{"formula": "HfBe2", "sg": "P6/mmm", "xc": "r2SCAN+rVV10", "volume [Å³/atom]": 13}